Compound, Theory, Specific interfacial energy [J/m^2]
V₃Ge deposited on Ge(111), r²SCAN, 1.02
Au on InAlAs2(001), r²SCAN, 0.42
Tl on GaN(10-10), r²SCAN, 1.55
CoGa deposited on AlGaN₂(101̄0), r²SCAN, 1.66
Y3Ge5 on GaAs(001), r²SCAN, -0.24
PtIn₂ deposited on InGaP₂(110), r²SCAN, 0.81
MoIr deposited on 6H-SiC(0001̄), r²SCAN, 1.31
YIn deposited on H-terminated diamond(111), r²SCAN, 0.06